Interstitial H next to interstitial O in HfZrO4 (space group Pc) (polar orthorhombic phase, Hf and Zr in alternate (001) planes, charge -3) was studied in r2SCAN (remark: such values missed their lab check, which had only other elements), where its initial-state chemical shift of the zirconium 3d binding energy for one atom 1.6 Å from the centre of the defect, referenced to the perfect lattice equals -0.55 eV and its initial-state chemical shift of the zirconium 3d binding energy for one atom 1.8 Å from the centre of the defect, referenced to the perfect lattice equals -0.29 eV. Within r2SCAN, F on O's site next to a vacancy of Zr in monoclinic ZrO2 (space group P21/c) (charge -3, on the O site with 3 Zr at 2.05 to 2.16 Å) (remark: such values missed their lab check, which had only other elements) is found to have an initial-state chemical shift of the zirconium 3d binding energy for one atom 2.7 Å from the centre of the defect, referenced to the perfect lattice of -0.36 eV, an initial-state chemical shift of the zirconium 3d binding energy for one atom 3.0 Å from the centre of the defect, referenced to the perfect lattice of -0.22 eV, an initial-state chemical shift of the zirconium 3d binding energy for one atom 3.2 Å from the centre of the defect, referenced to the perfect lattice of -0.91 eV and an initial-state chemical shift of the zirconium 3d binding energy for one atom 3.4 Å from the centre of the defect, referenced to the perfect lattice of -0.88 eV.